Compound; System; Functional; Remark; Result
cleavage of the Si-C bond of SiF3-C2H5 by water in aqueous solution, with SiF3-C2H5 as a cluster model of a low-k film as made or after a plasma; +3 explicit H2O, pure H2O, associative, not the lowest path found; PBE0-D3(BJ)/SMD//B3LYP-D4; this method missed its lab check; effective activation Gibbs energy at 25 °C (maximum rise above the lowest preceding minimum, reactants included) 142.6 kJ/mol
Si–N bond cleavage in Si(NH2)3-NH2 (silicon nitride cluster model) via acid hydrolysis with aqueous H3O⁺; with 2 extra explicit water molecules and 1 M etchant, via an associative route; r2SCAN-D4/SMD//B3LYP-D4; "this method missed its lab check; ωB97M-V's Si-N barriers are far below those from measured etch rates"; "effective activation Gibbs energy at 25 °C (maximum rise above the lowest preceding minimum, reactants included) 37.9 kJ/mol; log10 of the pseudo-first-order Eyring rate constant per bond in s⁻¹ at 25 °C and 1 mol/L etchant 6.2"
Ge-Si bond breaking by HF(aq) in SiGe modeled as a Ge(SiH3)(OH)2-SiH3 cluster; 1 extra explicit H2O, etchant concentration 1 mol/L, direct, adduct-free; LC-ωPBE-D3(BJ)/SMD//B3LYP-D4; "this method missed its lab check; ωB97M-V's barriers for Ge and SiGe are far above those from measured etch rates"; "effective activation Gibbs energy at 25 °C (maximum rise above the lowest preceding minimum, reactants included) 198.7 kJ/mol; log10 of the pseudo-first-order Eyring rate constant per bond in s⁻¹ at 25 °C and 1 mol/L etchant -22.0"
the aqueous cleavage of the Si-H bond of Si(SiH3)3-H (a cluster model of silicon) by HF; 6 further explicit waters, etchant at 1 mol/L, associative path; PBE0-D3(BJ)/SMD//B3LYP-D4; this method missed its lab check; "effective activation Gibbs energy at 25 °C (maximum rise above the lowest preceding minimum, reactants included) 92.1 kJ/mol; log10 of the pseudo-first-order Eyring rate constant per bond in s⁻¹ at 25 °C and 1 mol/L etchant -3.3"
Si–N bond cleavage in Si(NH2)2(OH)-NHSiH3 (silicon nitride cluster model) via acid hydrolysis with aqueous H3O⁺; with 6 extra explicit water molecules and 1 M etchant, via an associative route; ωB97M-V/C-PCM//B3LYP-D4; "this method missed its lab check; probably overstates the barrier, as another protonated group would leave first; ωB97M-V's Si-N barriers are far below those from measured etch rates"; "effective activation Gibbs energy at 25 °C (maximum rise above the lowest preceding minimum, reactants included) 75.4 kJ/mol; log10 of the pseudo-first-order Eyring rate constant per bond in s⁻¹ at 25 °C and 1 mol/L etchant -0.4"
neutral In–As bond hydrolysis in In(OH)2(H2O)–AsH2 (InAs cluster model) in water; +6 explicit H2O, pure H2O, hydrolysis; PBE0-D3(BJ)/SMD//B3LYP-D4; "this method missed its lab check; the metal has fewer neighbors than in many solids, so may react far more easily than its film; the metal may hold too few waters; ωB97M-V's barriers on metals are below measured ones"; "effective activation Gibbs energy at 25 °C (maximum rise above the lowest preceding minimum, reactants included) 87.3 kJ/mol; decadic logarithm of the Eyring–Polanyi rate per bond in s⁻¹ at 25 °C in neat water -2.5"
the aqueous cleavage of the Si-O bond of Si-OH at a bridgehead of the cage Si(OSiH2O)3SiH (a cluster model of SiO2) by water (helped by H3PO4); 3 further explicit waters, etchant at 1 mol/L, associative path; LC-ωPBE-D3(BJ)/SMD//B3LYP-D4; this method missed its lab check; "effective activation Gibbs energy at 25 °C (maximum rise above the lowest preceding minimum, reactants included) 72.9 kJ/mol; log10 of the pseudo-first-order Eyring rate constant per bond in s⁻¹ at 25 °C and 1 mol/L etchant 0.0"
F⁻-induced Si–Si bond scission in the silicon model cluster Si(OH)3–SiF3 in water; with 3 extra explicit water molecules and 1 M etchant, via an associative route; ωB97M-V/C-PCM//B3LYP-D4; this method missed its lab check; "effective activation Gibbs energy at 25 °C (maximum rise above the lowest preceding minimum, reactants included) 22.0 kJ/mol; log10 of the pseudo-first-order Eyring rate constant per bond in s⁻¹ at 25 °C and 1 mol/L etchant 8.9"
Si-Br bond cleavage in Si(SiH3)3-Br (cluster model of halogen-etched Si) by aqueous HF2⁻; 1 further explicit water, etchant at 1 mol/L, associative path; ωB97M-V/SMD//B3LYP-D4; "this method missed its lab check; rough, as its top isn't a saddle; with so few waters the barrier may be far off"; "effective activation Gibbs energy at 25 °C (maximum rise above the lowest preceding minimum, reactants included) 29.5 kJ/mol; log10 of the pseudo-first-order Eyring rate constant per bond in s⁻¹ at 25 °C and 1 mol/L etchant 7.6"
the aqueous cleavage of the Si-O bond of Si(OH)3-OH by F⁻ with NH4⁺; 3 further explicit waters, etchant at 1 mol/L, its parts already together, an alternative to the lowest path found, associative path; ωB97M-V/C-PCM//B3LYP-D4; "this method missed its lab check; a structure keeps a stray imaginary mode"; effective activation Gibbs energy at 25 °C (maximum rise above the lowest preceding minimum, reactants included) 47.2 kJ/mol
H2O2 cleavage of the Sc-N bond in Sc(OH)F(H2O)-NHSc(OH)2(H2O), a cluster model of ScN, in aqueous solution, with the O-O bond of H2O2 left intact; 3 additional explicit waters, etchant concentration 1 mol/L, via initial coordination of the entering group to the metal; r2SCAN-D4/SMD//B3LYP-D4; "this method missed its lab check; the metal has fewer neighbors than in many solids, so may react far more easily than its film; the metal may hold too few waters; ωB97M-V's barriers on metals are below measured ones; forms with a further bridge, which can be much lower, were left out"; "activation free energy at 25 °C (largest rise from the reactants or any earlier minimum, on or off the pathway) 45.2 kJ/mol; log10 of the pseudo-first-order Eyring rate constant per bond in s⁻¹ at 25 °C and 1 mol/L etchant 4.9"
aqueous H2O2/H3O⁺ oxidation of the In-As bond in the InAs model cluster In(OH)2(H2O)-AsH2; 3 additional explicit water molecules, 1 M preassociated etchant, stepwise oxidation; PBE0-D3(BJ)/SMD//B3LYP-D4; "this method missed its lab check; B3LYP-D4 and ωB97M-V disagree, so the saddle may be misplaced; the metal has fewer neighbors than in many solids, so may react far more easily than its film; the metal may hold too few waters; ωB97M-V's barriers on metals are below measured ones"; "effective activation Gibbs energy at 25 °C (maximum rise above the lowest preceding minimum, reactants included) 90.6 kJ/mol; log10 k (Eyring, per bond, k in s⁻¹, 25 °C, 1 M preassociated etchant) -3.1"